Compound, Symmetry, System, Functional, Surface energy [J/m²]
Gd3ScO6, No. 36, (310)-oriented surface, r2SCAN+rVV10, 1.4